We ran r2SCAN+rVV10 on Cs2AuHI6 [I4/mmm, #139] and found that its energy spacing of the two uppermost valence bands is 0.00 eV.
We ran r²SCAN on low-temperature lawsonite CaAl2Si2O7(OH)2·H2O [Pna21, #33] and found that its energy spacing of the two uppermost valence bands is 0.00 eV.
When SrBr2·6H2O [P321, #150] is calculated with r2SCAN+rVV10, the energy spacing of the two uppermost valence bands is 0.00 eV.
We ran r²SCAN on Mg2Ti3O8 [C2/m, #12] and found that its energy spacing of the two uppermost valence bands is 0.23 eV.